Formula & Symmetry & Case & Method & Bulk modulus K [GPa] \\
\hline
MnAl$_2$ & #123 & at the lattice parameters of MnGa$_2$ & DFT (r2SCAN) & 89 \\
TaV2Ni6Zn3 & Cmmm & - & PET-OMat-S (machine-learned potential) & 175 \\
Zr$_2$RuGe$_2$ & #127 & - & PET-OMat-S (machine-learned potential) & 151 \\
YMo$_4$Cu$_3$O$_{12}$ & #204 & - & DFT (r2SCAN) & 227 \\